First-principles data

| compound | case | method | remark | result |
|---|---|---|---|---|
| scission of the Si-N bond of Si(NH2)2F-NHSiH3 (a Si3N4 model cluster) by HF2⁻ in aqueous solution | 2 additional explicit H₂O, etchant at 1 mol L⁻¹, associative reaction path | LC-ωPBE-D3(BJ)/SMD//B3LYP-D4 | this method missed its lab check | Gibbs free energy of the third intermediate (adduct) relative to the separated reactants at 25 °C -11.0 kJ/mol; Gibbs free energy change from the separated reactants to the fourth intermediate (an adduct) at 25 °C 15.5 kJ/mol; Gibbs energy change from the isolated reactants to the fifth transition state (H transfer) at 25 °C 23.5 kJ/mol; Gibbs energy change from the separated reactants to the fifth intermediate (adduct) at 25 °C 23.3 kJ/mol; TS6 Gibbs energy vs. free reactants (Si-N bond rupture, 25 °C) 27.9 kJ/mol; product-complex free energy at 25 °C, referenced to the free reactants -43.5 kJ/mol |
| cleavage of the Zr–O bond by H3PO4 in water for the ZrF3-OZr(OH)3 cluster model of ZrO2 | plus 3 explicit H2O, etchant conc. 1 M, route beginning with attachment of the incoming group to the metal | PBE0-D3(BJ)/SMD//B3LYP-D4 | this method missed its lab check; includes the metal's uptake of water; the metal may hold too few waters; forms with a further bridge, which can be much lower, were left out | free-energy change from the separated reactants to the third intermediate at 25 °C (scissile bond intact, incoming non-water group coordinated to the metal) -119.8 kJ/mol; Gibbs free energy of the fourth transition state (Zr-O bond cleavage) relative to the separated reactants at 25 °C -64.7 kJ/mol; product-complex free energy at 25 °C, referenced to the free reactants -73.3 kJ/mol |
| acid hydrolysis of the Si–N bond in the silicon nitride cluster model Si(NH2)2(OH)-NHSiH3 by H3O⁺ in aqueous solution | 3 additional explicit H₂O, etchant at 1 mol L⁻¹, associative reaction path | DLPNO-CCSD(T)/CBS//B3LYP-D4 plus ωB97M-V/SMD solvation | this method missed its lab check | Gibbs free energy of the third intermediate (adduct) relative to the separated reactants at 25 °C -22.2 kJ/mol; G(TS4) − G(separated reactants) at 25 °C (TS4 involving 2 H transfers) 3.1 kJ/mol; Gibbs free energy change from the separated reactants to the fourth intermediate (an adduct) at 25 °C -71.4 kJ/mol; free energy of TS5 (Si-N bond breaking) at 25 °C with respect to the separated reactants -48.7 kJ/mol; product-complex free energy at 25 °C, referenced to the free reactants -105.2 kJ/mol |
| F⁻-induced Ge–Sn bond scission in the GeSn model cluster Ge(OH)3-SnH3 in water | 3 additional explicit H₂O, etchant at 1 mol L⁻¹, associative reaction path | LC-ωPBE-D3(BJ)/SMD//B3LYP-D4 | this method missed its lab check | G_rel of intermediate 3 (bond cleaved, new substituent on the central atom, 25 °C, zero at isolated reactants) 101.1 kJ/mol; ΔG_TS4 relative to the sum of the isolated reactants (H transfer, T = 25 °C) 120.0 kJ/mol; product-complex free energy at 25 °C, referenced to the free reactants 35.5 kJ/mol |